DFT results

With ωB97M-V/SMD//B3LYP-D4, we obtain for the aqueous-phase reaction in which peroxyacetic acid oxidizes the Ge-Ge bond of the germanium model cluster Ge(OH)3-GeH3 (stepwise oxidation mechanism, 3 additional explicit waters, etchant concentration 1 mol/L) (remark: this method missed its lab check) a reactant complex (RC) electronic energy relative to infinitely separated reactants of -46.6 kJ mol⁻¹, an electronic energy of the first transition state (Ge-O bond formation) relative to the separated reactants of 9.0 kJ mol⁻¹, a ΔE_el(separated reactants → intermediate adduct) of -1.9 kJ mol⁻¹, an electronic energy of the second transition state relative to the separated reactants (Ge-O forms, Ge-Ge breaks and O-O breaks) of 50.1 kJ/mol and an electronic energy of the product complex relative to the isolated reactants of -423.9 kJ mol⁻¹.
Calculations on the reaction Hf* + 4 F* + 4 SiCl4(g) → HfCl4(g) + 4 SiFCl3(g) at the added Hf atom (originally bonded to 6 F) on HfF4(100) with one added HfF4 unit (1.52 nm² cell) with r2SCAN+rVV10 (remark: this method missed its lab check on which materials etch) yield an overall energy of reaction per atom etched of 0.71 eV.
Calculations on the loss of one H atom from adsorbed CH3N(C)CH3 to the Rh(111) surface, leaving CH3N(C)CH2* and H* with harmonic transition-state theory on r2SCAN+rVV10//rev-vdW-DF2 (remark: the same calculation in rev-vdW-DF2 missed its lab check on barriers; the slab's lower magnetic state isn't used) yield a log10 of the forward rate constant in s⁻¹ at 200 °C of 1.6, a log10 of the forward rate constant in s⁻¹ at 300 °C of 3.4, a log10 of the forward rate constant in s⁻¹ at 400 °C of 4.8 and a log10 of the site-normalized backward rate constant in s⁻¹ at unit coverages, 300 °C of 5.9.
With DFT-r2SCAN, we obtain for an H atom (neighbours Ga at 1.57 Å (which has 3 O), Ga at 1.76 Å (4 O); nearest O at 2.29 and 2.52 Å) at an O vacancy holding one H (charge 0; as H on metal; the missing O was bonded to 3 Ga; nearest metals Ga at 1.7 Å, Ga at 1.8 Å, Ga at 2.2 Å, Ga at 3.4 Å and Ga at 3.5 Å) in amorphous In-Ga oxide (In:Ga = 1:5) (remark: not checked against measurements; a learned potential made the glass; it may ionize in a larger cell; this form is never the stable one in HSE06) a ¹H isotropic hyperfine coupling constant of 15.2 MHz, a ¹H HFCC (smallest-magnitude principal component) of 13.8 MHz, an A_mid(¹H) (hyperfine principal value of intermediate magnitude) of 14.0 MHz and a ¹H hyperfine coupling tensor principal component (largest in magnitude) of 17.8 MHz.
With r2SCAN+rVV10, we obtain for the reaction O-SiHCl2* + NH3 → O-SiHCl(NH2)* + HCl (co-reactant's ligand exchange; following O-H* + SiHCl3 → O-SiHCl2* + HCl; the grafted Si is bonded to one O of the surface) on alpha-cristobalite SiO2 (101) surface, single silanol coverage 4.9 /nm² (1.63 nm² surface cell) (remark: not checked against measurements) an E_ads of the unreacted molecule (negative = bound) of -0.75 eV, an E(separated products) − E(separated reactants) of 0.18 eV, a reaction energy at the most stable site found, from separated reactants to separated products of 0.04 eV, an E_rxn with the gaseous product still adsorbed, relative to the separated reactants of -0.35 eV and a desorption energy E_des (gaseous product) of 0.53 eV.
Calculations on the reaction O-H* + SiMe2(NMe2)2 → O-SiMe2(NMe2)* + HNMe2 (SiMe2(NMe2)2 = bis(dimethylamino)dimethylsilane) on β-Si3N4(0001) with 6.0 OH and 6.0 NH per nm² (1.50 nm² cell) with ωB97M-V//r2SCAN+rVV10 (remark: r2SCAN+rVV10 missed its lab check on barriers; a lower path may exist; the slab has a lower form) yield a transition-state energy relative to the adsorbed state of 0.66 eV and an E_TS relative to the separated reactants of -0.29 eV.
With ωB97X-D3(BJ), we obtain for gaseous TaHF (name: fluorohydridotantalum) (remark: a ground state's spin is unsure) a distance between the tantalum and hydrogen atoms of 1.817 Å, a distance between the tantalum and fluorine atoms of 1.871 Å and a F-Ta-H bond angle of 133 deg.
With B3LYP-D4/C-PCM, we obtain for the solute GeH2(OH)-SGeH3 in liquid H2O (starting structure, before any attack on the bond at the dash) a Ge–S_LG distance (LG: leaving group) of 2.240 Å.